Calculated properties

compound & case & functional & remark & result \\
\hline
bare Cu(100) & C atom (in CH3In; bonded to 3 H and In) of reacted InMe3 (split into CH3In (on Cu) and 2 × CH3 (on Cu)), coverage 0.99 per nm² & r2SCAN on r2SCAN+rVV10 geometries & other products may be lower & atoms-in-molecules (AIM) charge on C in the ground state -0.40 e \\
amorphous ternary oxide containing indium and zinc in a mole ratio of 1 to 5 & H atom (of a hydroxyl; nearest O at 1.014 and 1.55 Å; its O has Zn at 1.94 Å (which has 4 O), Zn at 1.97 Å (4 O), Zn at 2.40 Å (4 O)) at interstitial H (charge +1; as a hydroxyl; nearest metals Zn at 2.3 Å, Zn at 2.4 Å, Zn at 2.5 Å, Zn at 2.6 Å and Zn at 3.1 Å) & DFT-r2SCAN & such values missed their lab check, which had only other elements; a learned potential made the glass & C_Q(²H) 0.160 MHz; asymmetry parameter η of the electric field gradient tensor 0.07 \\
diamond cubic Si & pair made of a boron substitutional and a sulfur substitutional, lowest formation energy configuration for each q & DD-r2SCAN & - & lowest principal value of the elastic dipole tensor for q = +1, E$_{F}$ = E$_{VBM}$ (positive = expansive) -10.8 eV; elastic dipole tensor, middle principal component, q = +1, E$_{F}$ at VBM, positive if the defect expands the lattice -10.8 eV; maximum eigenvalue of the elastic dipole tensor P$_{ij}$ for q = +1 and E$_{F}$ = E$_{VBM}$ (positive = expansive) 0.6 eV \\
amorphous ternary oxide containing indium and gallium in a mole ratio of 3 to 1 & O atom (neighbours In at 2.14 Å (which has 5 O), In at 2.21 Å (5 O), In at 2.27 Å (5 O), In at 2.31 Å (6 O)), defect-free, melt-quenched sample 6, broadened by 1 eV, energy scale aligned to the experimental peak of ZnO & r2SCAN with a full core hole & not checked against measurements; a learned potential made the glass & oxygen K-edge photoabsorption cross section at peak 1 of 2 1.21 Mb; maximum cross-section σ$_{max}$ of O K-edge absorption peak 2 of 2 0.73 Mb \\